Calculated properties

1. Ge1 Pd1 Pt3 Si3 in #6, under uniaxial strain of +2% in the [010] direction: AM05 density of states within about 0.2 eV of the Fermi level 0.246 states/eV per atom
2. NbPtSe4 in P2/m: GFN1-xTB (tight binding) density of states within about 0.2 eV of the Fermi level 1.087 states/eV per atom
3. Au1 Cu1 Sb1 in #25, (001) biaxial strain, ε = -1.5%: PW91 density of states within about 0.2 eV of the Fermi level 0.380 states/eV per atom
4. Ge3 Sn1 in #186: DFT-PBEsol (remark: doubtful) density of states within about 0.2 eV of the Fermi level 0.069 states/eV per atom
5. Ge2 Nb1 Si2 Ti3 in #47, P = 16 GPa: SCAN density of states within about 0.2 eV of the Fermi level 0.512 states/eV per atom
6. O6 Te1 W1 in #123: WC (remark: doubtful) density of states within about 0.2 eV of the Fermi level 0.093 states/eV per atom
7. S2 Ti1 in #194: PBE+D3(BJ) (remark: doubtful) density of states within about 0.2 eV of the Fermi level 0.287 states/eV per atom
8. Hg1 S1 Te1 Zn1 in #160: DFT-PBEsol density of states within about 0.2 eV of the Fermi level 0.075 states/eV per atom
9. hcp Y, P = 8 GPa: DFT (LDA) density of states within about 0.2 eV of the Fermi level 1.586 states/eV per atom, mean Fermi velocity 2.955 10⁵ m/s, Drude plasma energy (mean over directions) 5.218 eV, Drude plasma energy (in the basal plane) 4.603 eV, Drude plasma energy (along c) 6.269 eV, resistivity times mean free path, ρλ (mean over directions) 7.746 10⁻¹⁶ Ω m²
10. Mo2 N5 Ti3 in #139: LAK density of states within about 0.2 eV of the Fermi level 0.499 states/eV per atom
11. Ag1 Cu3 Ni2 in #6, biaxially strained by +2.4% in the (001) plane, cell otherwise fixed: DFT (LDA) density of states within about 0.2 eV of the Fermi level 0.627 states/eV per atom, energy relative to the unstrained cell 16.80 meV/atom, mean in-plane stress, positive in tension 9.341 GPa
12. AsAlN2 in P3m1: RPBE density of states within about 0.2 eV of the Fermi level 0.356 states/eV per atom
13. NbSiC2 in P3m1, +2.4% biaxial strain in the (11-20) plane: DFT (LDA) density of states within about 0.2 eV of the Fermi level 0.284 states/eV per atom
14. Al1 Bi1 Mn2 in #31: DFT-PBE density of states within about 0.2 eV of the Fermi level 1.046 states/eV per atom, spin polarisation near the Fermi level -46.22 %, largest spin moment on one atom 3.041 μB
15. Cs2 F6 Li1 Mn1 in #225: PBE+U density of states within about 0.2 eV of the Fermi level 0.453 states/eV per atom, spin polarisation near the Fermi level 100 %, largest spin moment on one atom 3.904 μB
16. Ca2 O6 Sn1 Ta1 in #123: DFT-PBE (remark: doubtful) density of states within about 0.2 eV of the Fermi level 0.195 states/eV per atom
17. Al6 Ta1 Ti1 in #187: RPBE density of states within about 0.2 eV of the Fermi level 0.599 states/eV per atom
18. Au1 F4 K2 in #12: DFT-r2SCAN density of states within about 0.2 eV of the Fermi level 0.482 states/eV per atom
19. 1T-TiTe2, (0001) biaxial strain, ε = -2.4%: vdW-DF2 density of states within about 0.2 eV of the Fermi level 0.520 states/eV per atom, mean Fermi velocity 2.880 10⁵ m/s, energy relative to the unstrained cell 9.084 meV/atom, mean in-plane stress, positive in tension -1.933 GPa
20. Fe1 Gd1 Pt1 in #74, biaxially strained by +2.4% in the (001) plane, cell otherwise fixed: DFT-PBE density of states within about 0.2 eV of the Fermi level 0.896 states/eV per atom, spin polarisation near the Fermi level -48.06 %, largest spin moment on one atom 6.655 μB, energy relative to the unstrained cell 16.73 meV/atom, mean in-plane stress, positive in tension 6.015 GPa
21. Ru1 Se2 in #194: PBE+D3(BJ) density of states within about 0.2 eV of the Fermi level 0.974 states/eV per atom, shear modulus (Hill average) 18.24 GPa, Young's modulus (Hill average) 49.19 GPa, energy relative to the pyrite structure 364.8 meV/atom, Poisson's ratio (Hill average) 0.349
22. Cd1 O2 Zn1 in #123, at the lattice parameters of MgZnO2: PBE+U+D3(BJ) (remark: doubtful) density of states within about 0.2 eV of the Fermi level 0.025 states/eV per atom
23. 1T-NbSe2 in #164, (0001) biaxial strain, ε = -1.5%: DFT (LDA) density of states within about 0.2 eV of the Fermi level 0.503 states/eV per atom, mean Fermi velocity 5.673 10⁵ m/s, energy relative to the unstrained cell 5.240 meV/atom, mean in-plane stress, positive in tension -2.886 GPa
24. Au4 Ge1 P4 Pb1 in #38: DFT-PBE density of states within about 0.2 eV of the Fermi level 0.334 states/eV per atom